DFT results

pseudo-hollandite TlCr₅S₈ by r2SCAN → field gradient Vzz (Tl) -6.23 ×10²¹ V/m², field gradient's asymmetry (Tl) 0.17
orthorhombic vanadium monoarsenide (space group Cmcm, #63) by r2SCAN → field gradient Vzz (V) 1.58 ×10²¹ V/m², field gradient's asymmetry (V) 1, quadrupole coupling size (V) 1.98 MHz, highest NQR line (V) 0.379 MHz, field gradient Vzz (As) 1.34 ×10²¹ V/m², field gradient's asymmetry (As) 0.02
monoclinic C₁₇H₁₀F₅FeNO (space group P2₁, #4) by r²SCAN+rVV10 → field gradient Vzz (N) -8.13 ×10²¹ V/m², field gradient's asymmetry (N) 0.26, quadrupole coupling size (N) 4.02 MHz, highest NQR line (N) 3.27 MHz, field gradient Vzz (Fe) 11.3 ×10²¹ V/m², field gradient's asymmetry (Fe) 0.37
hexagonal Y-Mg-Au-Al compound Y₃Mg₃AuAl₂ (space group P-62m, #189) by r2SCAN → field gradient Vzz (Y) -4.41 ×10²¹ V/m², field gradient's asymmetry (Y) 0.59, field gradient Vzz (Mg) 0.16 ×10²¹ V/m², field gradient's asymmetry (Mg) 0.24, quadrupole coupling size (Mg) 0.771 MHz, highest NQR line (Mg) 0.229 MHz